formula, space group, system, method, remark, result
V3Mo2, R-3m, uniaxial strain ε = -0.75% along [0001], r2SCAN, -, lowest optical-branch frequency at the BZ center (negative for an imaginary mode) 207.2 1/cm
MgHfNi2, Cmmm, -, r2SCAN, -, a-axis lattice constant 4.421 Å; b-axis length 4.425 Å; c lattice constant 6.218 Å; crystal density 8.740 g/cc; average nearest-neighbor distance 2.675 Å; average distance between Ni and its 14 nearest neighbours 2.883 Å
MgLuAu2Zn2, P-3m1, on the lattice of MgLaAu2Zn2, HSE06, -, electronic DOS in a window of about ±0.2 eV centered on the Fermi energy 0.363 states/eV per atom
TaVNbRu, P4mm, on the lattice of TaVMoRu, mBEEF, -, electronic DOS in a window of about ±0.2 eV centered on the Fermi energy 0.637 states/eV per atom; Fermi velocity averaged over the Fermi surface 4.473 10⁵ m/s
ZrAuAl, P-6m2, -, HSE06, -, B_0 137 GPa
MnIn, P6/mmm, uniaxial strain ε = +2% along [11-20], optB86b-vdW, -, electronic DOS in a window of about ±0.2 eV centered on the Fermi energy 1.234 states/eV per atom; degree of spin polarisation around E_F -54.06 %; maximum site-projected spin moment 3.176 Bohr magnetons
manganese monoselenide (MnSe), Pmc21, at the lattice parameters of MnS, PBEsol, "doubtful: a control may not isolate what it is meant to, or may not be quite as described", average nearest-neighbor distance 2.361 Å
YPd, Cmcm, -, HSE03, -, volume 22.5 A^3/atom
rubidium silver bismuth chloride (Rb2AgBiCl6), Fm-3m, at the lattice parameters of Cs2AgBiCl6, mBJ, -, effective mass of electrons 0.50 m_0
Ru3ZnAl4, Pmmm, -, PBEsol, -, Debye characteristic temperature from elastic data 455.1 K
LuCoIrGe2, I-4m2, -, WC, -, electronic DOS in a window of about ±0.2 eV centered on the Fermi energy 0.444 states/eV per atom
Mg5ZrPd3Zn3, Imm2, -, r2SCAN, -, lowest optical-branch frequency at the BZ center (negative for an imaginary mode) 30.25 1/cm
Hg2ZnSe3, Imm2, -, MACE-MPA-0 (machine-learned potential), -, frequency of the highest optical mode at Γ in the computed cell 189.5 1/cm
BaTaO3, Pm-3m, -, HSEsol, -, calculated energy gap 0.00 eV
CsAg2RhF6, R-3, uniaxial strain ε = +1.6% along [11-20], PBEsol, without LO-TO splitting, maximum zone-center phonon frequency (no LO-TO splitting) 498 1/cm
HfIrCoAl, F-43m, -, PBEsol+DMFT, -, maximum long-time d-shell magnetic moment in the paramagnetic phase 0.715 Bohr magnetons; largest instantaneous d-shell magnetic moment 1.517 Bohr magnetons; quasiparticle mass renormalisation 2.327